crystal	symmetry	system	theory	remark	result
amorphous Al2O3 with 7.2 F/nm²	-	ligand transfer F* + Sn(acac)2 → acac* + SnF(acac), which hands acac to a top Al atom (originally bonded to 2 O and 2 F), simulation cell with a 1.11 nm² cross-section parallel to the surface	RPBE//r²SCAN+rVV10	r2SCAN+rVV10 missed its lab check on barriers; a higher saddle may lie on the way; one patch of a glass that a learned potential made; the surface is metastable, as it has a lower form	activation barrier (from the adsorbed state) 0.23 eV; transition-state energy (relative to the separated reactants) -0.04 eV; reverse barrier (from the adsorbed products) -0.04 eV; overall barrier (largest rise from any state to a later one, desorption included) 0.28 eV
interstitial B in the Rh(111) subsurface	-	1.8 boron atoms per nm², in the most stable of the sites lying up to 2.15 Å under the surface	BEEF-vdW on rescaled rev-vdW-DF2 geometries	the same calculation in rev-vdW-DF2 missed its lab check on pure metals	absorption energy (B taken from gaseous BH3 minus 3/2 H2, negative if exothermic) -1.45 eV; energy relative to B on the surface -0.43 eV
hydrogen–osmium neutral-atom pair in isolation	-	energies in the center-of-mass system, collision at zero impact parameter, lowest state found	scalar-relativistic LDA	not checked against measurements; lacks spin-orbit coupling, which matters here	distance of closest approach (at 1 eV) 1.113 Å; distance of closest approach (at 3 eV) 1.053 Å; distance of closest approach (at 10 eV) 0.923 Å; distance of closest approach (at 30 eV) 0.750 Å; distance of closest approach (at 100 eV) 0.544 Å
bare NiSi(010), in the setting Pnma, whose b is the shortest axis	-	reaction [C4H9S]* + HfCl4 → Cl* + [C4H9S]HfCl3 at a full inhibitor layer of butanethiol (bound by BuSH → C4H9S* + H*; 4.4 per nm²), less one molecule per cell,, 1.13 nm² cell, gas at 10 Pa	transition-state theory on r²SCAN+rVV10	not checked against measurements; from a constrained structure, not a true saddle; the reference layer relaxed to a lower form; the slab has a lower form; with estimated vibrations	Arrhenius activation energy of the reaction from the adsorbed state (250 °C) 0.53 eV; log10 of the prefactor of the reaction from the adsorbed state in s⁻¹ (250 °C) 13.1; log10 of the rate constant of the reaction from the adsorbed state in s⁻¹ (250 °C) 8.0; log10 of the reaction probability per collision (250 °C) -6.0
bare Si(100) p(2x2) slab with tilted dimers	-	one impact of a neutral 15 eV Ar atom, impact along the surface normal, target point offset 0.1 Å from the highest Si, initial lateral distances 0.10 Å to top Si and 1.82 Å to subsurface Si (1.4 Å deep), substrate temperature 0 K, depths referenced to the highest host atom, positive inward	r²SCAN molecular dynamics	one trajectory, not a mean	gain in potential energy (at 474.9 fs) 6.58 eV; gain in potential energy (at 516.9 fs) 5.59 eV
NH2 on the bare AlN(10-10) surface	-	non-dissociative adsorption, θ = 1.08 nm⁻²	RPBE-D3//r²SCAN+rVV10	not checked against measurements	adsorption energy (negative if bound) -2.55 eV
Si-Si scission by F⁻(aq) (Si model cluster: SiH2(OH)-SiH(SiH3)2)	-	microsolvated by 3 extra waters, 1 mol/L etchant, associative route	r²SCAN-D4/SMD//B3LYP-D4	this method missed its lab check; in ωB97M-V/SMD it lies below a neighboring minimum, so is no barrier from that side	Gibbs energy of the second transition state relative to the separated reactants (Si-Si breaks, 25 °C) 31.8 kJ/mol
amorphous In-Ga oxide (In:Ga = 2:1)	-	In atom (with a share of the trapped electrons; neighbours O at 2.10, 2.14, 2.16 and 2.32 Å; nearest metal In at 2.79 Å; 2.38 Å from the defect) at interstitial H (charge -1; as a hydroxyl; nearest metals Ga at 2.4 Å, In at 2.4 Å, Ga at 2.4 Å, In at 2.7 Å and Ga at 2.7 Å)	LAK ΔSCF on r²SCAN geometries	not checked against measurements; a learned potential made the glass; the structure isn't a minimum in HSE06; metals trap two of the electrons, and in HSE06 such forms are almost never as stable as charge +1; without the cell's charged background, about 0.2 eV higher per unit of positive charge	core-level In 3d binding-energy shift (relative to its element's mean in the defect-free film) -0.15 eV
gas-phase dissociative ionization e⁻ + TeCl(OMe) → Te(OMe) + Cl⁺ + 2 e⁻	-	-	PBE0-D3(BJ)//ωB97X-D3(BJ)	not checked against measurements	thermochemical threshold energy at 0 K 15.74 eV
polar orthorhombic ZrO2 (space group 29) with a cation-site Ge fraction of 6.25%	-	epitaxially strained to the (001) plane of the polar phase at 0% biaxial strain, in its own lowest-energy orientation, single Zr30Ge2O64 SQS	DFT-LDA	not checked against measurements	shortest edge of the pseudocubic cell 4.998 Å; middle edge of the pseudocubic cell 5.019 Å; longest edge of the pseudocubic cell 5.228 Å
TiO2 (anatase, 8 f.u. cell, 1 Sn in place of Ti)	-	(101) film biaxially strained by 0%, P-42m structure, indexed on the parent anatase cell, single domain, clamped at constant strain, 0 K	r²SCAN+rVV10 with PBEsol's Born charges and ε∞	this method missed its lab check	mean static permittivity 44.7; static permittivity normal to the film 51.0; static permittivity along a 55.1; static permittivity along b 55.2; static permittivity along c 23.8
Pd5B2	No. 15	-	rev-vdW-DF2	not checked against measurements; counts from a falsely ferromagnetic state of an element	harmonic free energy of formation at 200 °C -0.282 eV/atom; harmonic free energy of formation at 300 °C -0.285 eV/atom; harmonic free energy of formation at 400 °C -0.289 eV/atom